At the HSE06 on r2SCAN+rVV10 geometries level, antipolar orthorhombic (Pbca) ZrO2 with N on 3.12% of the anion sites and F on 3.12% of the anion sites (unstrained Zr<sub>32</sub>O<sub>60</sub>N<sub>2</sub>F<sub>2</sub> supercell) (remark: not checked against measurements) shows a calculated E<sub>gap</sub> (counting any defect levels) of 4.99 eV.

At the harmonic transition-state theory on r2SCAN+rVV10//rev-vdW-DF2 level, the reaction AlI4* → AlI3* + I* on Al-terminated Al3Ti(110) (remark: the same calculation in rev-vdW-DF2 missed its lab check on barriers) shows a log10 of the reverse reaction rate per site in s⁻¹ at unit coverages and 300 °C of -2.6.

According to r2SCAN, a Ga atom (bonded to 4 O; 2.55 Å from the defect) at interstitial H (charge -1; as a hydroxyl; nearest metals Ga at 2.5 Å, Ga at 2.5 Å, Ga at 2.7 Å, Ga at 2.9 Å and Zn at 2.9 Å) in a-InGaZnO (In:Ga:Zn = 1:4:1) (remark: not checked against measurements; a learned potential made the glass; metals trap two of the electrons, and in HSE06 such forms are almost never as stable as charge +1; includes a lasting rearrangement of the glass; without the cell's charged background, about 0.2 eV higher per unit of positive charge; with the core hole its sign may differ) has an initial-state ΔBE(Ga 1s) vs. the Ga mean in the defect-free film of 0.10 eV and a change in the atom's initial-state Ga 1s binding energy on introducing the defect of -0.22 eV.

At the rev-vdW-DF2 level, NbI5 adsorbed on Si-terminated NbSi2(10-12) precovered with 7.8 Cl per nm² (1.53 nm² cell) (remark: this method missed its lab check on clean surfaces; the surface itself rearranges; the layer rearranges into a lower form than its reference; an adsorbed state may be short-lived; it may split as it lands; the layer has a lower arrangement that the search missed) shows a binding energy to the surface (negative if bound) of -0.62 eV.

At the r2SCAN level, silicon impurity atoms dissolved in hexagonal vanadium nitride (space group P-6m2, #187) (rich limits from the elemental reference phases or the onset of spontaneous vacancy formation, neglecting secondary compound phases) (remark: this method missed its lab check; this route is in doubt) shows an activation energy for V-vacancy-mediated diffusion at equilibrium under V-rich conditions, referenced to the most stable site of 6.50 eV, an activation energy for N-vacancy-mediated diffusion at equilibrium under V-rich conditions, referenced to the most stable site of 4.60 eV, an activation energy for V-vacancy-mediated diffusion at equilibrium under N-rich conditions, referenced to the most stable site of 3.79 eV and an activation energy for N-vacancy-mediated diffusion at equilibrium under N-rich conditions, referenced to the most stable site of 12.73 eV.

According to a mean-field microkinetic model on r2SCAN+rVV10//rev-vdW-DF2 (worse than guessing on published processes), TiSi<sub>2</sub> thermal ALD with sequential TiF<sub>4</sub> and SiH<sub>2</sub>I<sub>2</sub> pulses on Si-terminated C54-type TiSi<sub>2</sub>(111) (doses: 10 Pa for 2 s then 100 Pa for 10 s, with 5 s purges) (remark: this model missed its lab check; some by-products' volatility is assumed; saturation is unsure, as dense layers rebuild the surface; no growth of TiSi2; that may be false, as this functional puts deposition too far uphill) has a net GPC (Si, 100 °C) of 0.017 atoms/nm² and a net GPC (Ti, 100 °C) of 0.0087 atoms/nm².

At the r2SCAN-D4/SMD//B3LYP-D4 level, the oxidation of the Si–Ge bond in the SiGe cluster model Si(GeH<sub>3</sub>)(OH)<sub>2</sub>-GeH<sub>3</sub> by HO<sub>2</sub>⁻ in water (reactants plus 4 explicit H2O, etchant conc. 1 M, multistep oxidative route) (remark: this method missed its lab check) shows a free energy of the pre-reaction complex with respect to the isolated reactants at 25 °C of -20.7 kJ mol⁻¹, a Gibbs free energy of the first transition state (Si-O bond formation) relative to the separated reactants at 25 °C of 18.5 kJ mol⁻¹, a G(adduct intermediate) − G(separated reactants) at 25 °C of -13.2 kJ mol⁻¹, a G<sub>rel</sub> of TS2 (Ge–O formation, Si–Ge and O–O scission, H-transfer, 25 °C, zero at isolated reactants) of -18.6 kJ mol⁻¹ and a ΔG of the product complex vs. separated reactants (25 °C) of -479.3 kJ mol⁻¹.

According to B3LYP-D4/C-PCM, the first intermediate in the aqueous cleavage of the Si-O bond of SiF3-OSi(OH)3 (a cluster model of SiO2) by H3PO4 (1 further explicit water, etchant at 1 mol/L, associative path; at this point: adduct) has a length of the Si–O bond to the leaving group of 1.640 Å.

At the r2SCAN+rVV10 on rev-vdW-DF2 geometries level, an ordered monolayer of the alcohol C4H10O (R-OH → RO* + H*, R = butyl, H* on a surface anion) on bare rutile SnO2(110) (2.33 molecules per nm², 1 per cell) (remark: not checked against measurements; sensitive to the slab's thickness) shows a ΔE<sub>rxn</sub> per molecule (vs uncoated surface + gas, negative if favourable) of -2.38 eV.

At the binary-encounter-Bethe (BEB) theory on G0W0 levels//ωB97X-D3(BJ) level, gaseous NbF2Cl2 (name: dichlorodifluoroniobium) (remark: not checked against measurements) shows a peak electron-impact total ionization cross section (TICS) of 13.2 Å² and an incident electron energy at maximum ionization cross section of 82 eV.

According to HSE06, interstitial H in amorphous In2O3 (in cells of 150 atoms) (remark: a learned potential made the glass; not checked against measurements; in r2SCAN it would probably ionise first at most sites; a larger cell would probably lower r2SCAN's barrier at most sites) has a σ(E<sub>a</sub>,min) over sites for a single metal-to-metal H hop, q = -1 of 0.33 eV.

According to r2SCAN on an unrelaxed geometry taken from a crystal, gaseous Hf(C17H29)(C7H7) (C17H29 has SMILES CC(C)(C)c1cc(C(C)(C)C)[c-](C(C)(C)C)c1, C7H7 has SMILES C1=CC=C[CH-]C=C1) (from the crystal with space group P21/c, 4 formula units per primitive cell, hypothetical packing copied from the Zr analogue) has an energy difference E(S = 1) minus E(S = 0) of 185 kJ mol⁻¹.

At the harmonic transition-state theory on r2SCAN+rVV10//rev-vdW-DF2 level, the reaction MoCp(CO)2(NO)* + H* → Mo(CO)2(NO)* + CpH* on Mo(321) precovered with 10.8 H per nm² (supercell area of 1.67 nm²) (remark: the same calculation in rev-vdW-DF2 missed its lab check on clean surfaces' barriers; an adsorbed state may be short-lived; the layer rearranges into a higher form than its reference, and a lower one may exist; only an estimate, as no saddle converged; may be too fast, as any rise to the separated fragments isn't counted; further bonds break past the saddle) shows a log10 of the forward rate constant in s⁻¹ at 200 °C, per site at unit coverages of -14.6, a log10 of the forward rate constant in s⁻¹ at 300 °C, per site at unit coverages of -9.5 and a log10 of the forward rate constant in s⁻¹ at 400 °C, per site at unit coverages of -5.8.

At the r2SCAN level, an extra C atom in amorphous Ru37Ta37N26 (in one cell, at the most stable site, with nearby atoms Ru 2.04, Ta 2.15, Ru 2.17, Ta 2.18, Ta 2.20, Ta 2.29 Å away, without zero-point energy) (remark: not checked against measurements; a learned potential made the glass) shows an E<sub>s</sub> at the most stable site per atom (diamond reference) of -0.38 eV.

At the RPBE//rev-vdW-DF2 level, CH<sub>3</sub>CH<sub>2</sub>OH* dissociation to CH<sub>3</sub>CHOH* + H* on CH<sub>2</sub>CHCH<sub>2</sub>/Ru(0001) with 2.9 CH<sub>2</sub>CHCH<sub>2</sub> species/nm² (supercell area of 1.02 nm²) (remark: the reactant is unbound in this method, so this means little) shows an E<sub>a</sub> from the adsorbed reactant of 1.16 eV.

According to r2SCAN+rVV10 on rescaled r2SCAN geometries, a Cl interstitial defect in cubic vanadium (space group Im-3m, #229) (lowest-energy site, Cl coordinated by 6 V, relative to gas-phase Cl<sub>2</sub>) (remark: not checked against measurements; run without spin, though r2SCAN would give the crystal moments) has an E<sub>sol</sub> (no ZPE) of 0.58 eV and a ZPE-corrected solution energy (ZPE from r2SCAN) of 0.64 eV.